{"compound": "LiPaPN", "space_group": "P4/nmm", "method": "r²SCAN", "distance to the next valence band [eV]": 0.00}